Simulation summary

At the r2SCAN-L level, C6H6IAs (P21/m) shows a mean electron mass of 1.55 electron masses.

According to revTPSS, ordered Zr<sub>0.5</sub>Ti<sub>0.5</sub>O<sub>2</sub> (#109) (at 3 gigapascals) has a mean electron mass of 1.16 electron masses.

According to HLE17, Zn<sub>3</sub>SeTe<sub>2</sub> (#21) (biaxially strained by -0.75% in the (001) plane) has a mean electron mass of 0.09 electron masses.

At the DFT (LDA) level, a 2D sheet of tin oxide SnO<sub>2</sub> shows a mean electron mass of 0.35 electron masses.